{"formula": "cobalt palladium oxide (CoPdO3)", "sg": "R-3", "xc": "HSE06", "sizes of the largest moments within atomic spheres (Co) [μB]": 2.57}